Simulation summary

Within HSEsol, wurtzite-stannite Cu2ZnSiSe4 is found to have an average volume per atom of 20.8 Å3/atom.
Hf12TiN7F [P1] (no spin) was studied in DFT-r2SCAN, where its average volume per atom equals 14.3 Å3/atom.